When triclinic MoSe4At [No. 2] is calculated with r2SCAN+rVV10, the principal EFG component Vzz at the Mo site is -2.51 ×10²¹ V/m², the Mo quadrupolar asymmetry parameter ηQ is 0.94, the Mo NQCC (absolute value) is 1.34 MHz, the highest zero-field quadrupole resonance frequency of the Mo nuclei is 0.357 MHz, the principal EFG component Vzz at the At site is 101 ×10²¹ V/m² and the At quadrupolar asymmetry parameter ηQ is 0.47.
We ran r2SCAN+U on orthorhombic BaTi4O6 [No. 25] and found that its principal EFG component Vzz at the Ba site is -3.20 ×10²¹ V/m², its Ba quadrupolar asymmetry parameter ηQ is 0.23, its Ba NQCC (absolute value) is 18.3 MHz and its highest zero-field quadrupole resonance frequency of the Ba nuclei is 9.21 MHz.
We ran DFT-r2SCAN on orthorhombic Fe2Ni [No. 63] and found that its principal EFG component Vzz at the Ni site is -3.40 ×10²¹ V/m², its Ni quadrupolar asymmetry parameter ηQ is 0.21, its Ni NQCC (absolute value) is 13.3 MHz and its highest zero-field quadrupole resonance frequency of the Ni nuclei is 6.72 MHz.
When monoclinic Ba3Mg2Ag4 [No. 12] is calculated with DFT-r2SCAN, the principal EFG component Vzz at the Mg site is 0.29 ×10²¹ V/m², the Mg quadrupolar asymmetry parameter ηQ is 0.87, the Mg NQCC (absolute value) is 1.38 MHz and the highest zero-field quadrupole resonance frequency of the Mg nuclei is 0.374 MHz.